DFT results

| compound | case | theory | remark | result |
|---|---|---|---|---|
| Y in place of Hf paired with a vacancy of O at the 180° domain wall on (010) in polar orthorhombic (Pca21) HfO2 | with the tetragonal pattern kept and the polar layers in register, charge +1, defect at (0, 0, 0) and (-0.25, -0.25, -0.25) of the non-polar parent's cell, 3-fold O site, one defect per 53 Å² of wall | HSE06 on r2SCAN+rVV10 geometries | not checked against measurements; uncorrected for its images' field, which can attract the wall; the defect changes its form as the wall passes | abs(ΔE) between the two domains 0.067 eV |
| corundum (aluminium oxide) | Si(Al)–Si(Al) pair, charge -2, atom: Si with 3 O at 1.64 Å and 1 Si at 2.17 Å, part of the defect | PBEsol ΔSCF on r2SCAN geometries | such values missed their lab check; the frozen core may make Si's shifts 10 to 20% too large | Si 2p binding energy minus that of silicon substituting for aluminum in charge state +1 -3.33 eV |
| low-density non-crystalline InGaZnO4 (mass density 4.75 g/cm³) | O atom (bonded to 1 In, 2 Ga and 1 Zn; 3.30 Å from the defect) at an O vacancy holding two H (charge 0; as two H on metals; the missing O was bonded to 1 In and 3 Zn; nearest metals Zn at 1.9 Å, In at 2.0 Å, Zn at 2.1 Å, Zn at 2.9 Å and Zn at 3.1 Å) | HSE06 on r2SCAN geometries | such values missed their lab check; a learned potential made the glass; the sign means little, as η is near 1 | ¹⁷O quadrupolar coupling constant C_Q -3.49 MHz |
| gas-phase reaction SnCl2(NMe2)2 → SnCl(NMe2)2 + Cl | - | PBE0-D3(BJ) | - | interatomic distance from tin to the chlorine atom of the leaving ligand in the reactant 2.331 Å; total Mayer-Wiberg bond order to the leaving ligand 0.78; k_rel (relaxed force constant) of the bond undergoing dissociation 210 N/m; atoms-in-molecules (AIM) charge on the leaving ligand in the reactant -0.59 e; De to unrelaxed fragments 379 kJ/mol |
| dipolar dissociation (DD) channel e⁻ + NO2 → O⁻ + [NO]⁺ + e⁻ (gas phase) | - | ωB97M-V//ωB97X-D3(BJ) | not checked against measurements | 0 K thermochemical limit for the reaction 10.98 eV |
| O at the Cu Σ11 (332) symmetric tilt GB with [1-10] tilt axis (fcc) | one solute atom per 1.20 nm² | r2SCAN | only its sign was checked against measurements | Rice-Wang strengthening energy per solute atom (positive = strengthening, negative = embrittling), solute in its most stable site on either fracture surface -1.17 eV; work of separation with solute minus that without, per area (solute at the most stable site of either fracture surface) -0.16 J/m^2 |
| gas-phase ligand-exchange reaction SnCl4 + SiH2I2 → SnCl3I + SiH2ClI | - | ωB97X-D3(BJ) | - | singlet TS entropy relative to isolated reactants (T = 298 K, p = 1 bar) -165.8 J/(mol K); ZPE contribution to ΔH‡ relative to the separated reactants on the singlet surface 1.9 kJ/mol |
| gas-phase dissociative electron attachment e⁻ + Sb(OMe)3 → Sb(OMe)2⁻ + OCH3 | - | PBE0-D3(BJ)//ωB97X-D3(BJ) | not checked against measurements | 0 K thermochemical limit for the reaction 1.90 eV |